Simulation summary

Ir3B2 (Fdd2), neutral He interstitial, 30-atom cell, Ir-rich by HSE06 (remark: doubtful: it includes the strain energy of another functional's geometry) => E_f 3.96 eV
C₂Hf₅N₄V (P3m1), neutral carbon vacancy defect (next to 3 Hf and 3 V), 48-atom supercell, elemental reference states by PBEsol => E_f 0.97 eV
AuCu (Pmma), neutral gold vacancy defect, 32-atom supercell, Cu-rich conditions by r²SCAN+rVV10 (remark: doubtful: it includes the strain energy of another functional's geometry) => E_f 1.32 eV
AgS₄ScSn (Imma), neutral silver-on-tin antisite defect, 28-atom supercell, elemental reference states by MACE-MPA-0 (machine-learned potential) => E_f 2.62 eV
V2Pt9Ag (P4/mmm), neutral Ag-on-Pt antisite (site 3 of 4), 24-atom cell, from the pure elements by r2SCAN => E_f 1.09 eV
CrNi₂ (I4/mmm), neutral chromium vacancy defect, 27-atom supercell, Ni-rich conditions by r2SCAN => E_f 2.01 eV
Lu4B3C4 (P2/m), neutral Lu vacancy (11-fold site), 44-atom cell, from the pure elements by HSE06 (remark: doubtful: it includes the strain energy of another functional's geometry) => E_f 6.36 eV
CdGeLi₂ (Fm-3m), neutral lithium vacancy defect, 32-atom supercell, elemental reference states by PET-MAD-S 1.6 (machine-learned potential) => E_f 0.89 eV
TiAl7 (C2/m), neutral Ti interstitial, 32-atom cell, Al-rich by SCAN+rVV10 (remark: doubtful: it includes the strain energy of another functional's geometry) => E_f 2.51 eV
Cl₈Hg₂PdRb₂ (C2/m), neutral mercury-on-rubidium antisite defect, 26-atom supercell, elemental reference states by optB88-vdW => E_f 4.46 eV
NbTi (I4/mmm), neutral titanium-on-niobium antisite defect (site 2 of 2), 32-atom supercell, Ti-rich conditions by MS-PBEl (remark: doubtful: it includes the strain energy of another functional's geometry) => E_f 0.12 eV
NbCo4Ni (F-43m), neutral Nb vacancy, 24-atom cell, from the pure elements by PBEsol => E_f 4.72 eV
Al₄Ca₂Ga₃Zn (P-4m2), neutral gallium vacancy defect (4-fold site), 30-atom supercell, elemental reference states by vdW-DF2 (remark: doubtful: it includes the strain energy of another functional's geometry) => E_f 0.04 eV
GaNSc₂Zr (P4/mmm), neutral zirconium interstitial, 30-atom supercell, elemental reference states by PET-OMAD-S (machine-learned potential) => E_f 3.98 eV
AgScTe₂ (P-42₁m), neutral silver vacancy defect, 32-atom supercell, elemental reference states by SevenNet-l3i5 (machine-learned potential) => E_f 0.07 eV
Ni₂PtSn₄ (R-3m), neutral platinum-on-tin antisite defect (10-fold site), 28-atom supercell, elemental reference states by HSE06 (remark: doubtful: it includes the strain energy of another functional's geometry) => E_f 0.24 eV
Ti2Pt2Cu2InAl (P-4m2), neutral Cu vacancy, 32-atom cell, from the pure elements by r²SCAN+SOC (remark: doubtful: it includes the strain energy of another functional's geometry) => E_f 0.00 eV
BiSb₃Sn₂Te₈ (Cm), neutral tellurium vacancy defect (site 6 of 8), 42-atom supercell, elemental reference states by SevenNet-0 (machine-learned potential) (remark: doubtful: it includes the strain energy of another functional's geometry) => E_f 1.10 eV
HfN₃Y₂ (P-3m1), neutral yttrium-on-hafnium antisite defect, 24-atom supercell, elemental reference states by MS-B86bl (remark: doubtful: it includes the strain energy of another functional's geometry) => E_f 0.16 eV
AuCu₄Zr (F-43m), neutral zirconium vacancy defect, 24-atom supercell, elemental reference states by r2SCAN => E_f 3.27 eV
Ti5Mo3C2N2 (C2), neutral Ti vacancy (site 1 of 4), 36-atom cell, from the pure elements by PBEsol => E_f 3.47 eV
AgAu3Sn (C2/c), neutral Au-on-Sn antisite, 30-atom cell, from the pure elements by LDA (remark: doubtful: it includes the strain energy of another functional's geometry) => E_f 0.44 eV
Hf₂S₁₀TaZr₂ (P-3m1), neutral hydrogen interstitial, 45-atom supercell, elemental reference states by optB88-vdW (remark: doubtful: it includes the strain energy of another functional's geometry) => E_f 0.97 eV
ordered Mg₀.₂₅Cd₀.₇₅Se₀.₂₅Te₀.₇₅ (P3m1), neutral fluorine interstitial, 32-atom supercell, elemental reference states by r2SCAN => E_f -2.78 eV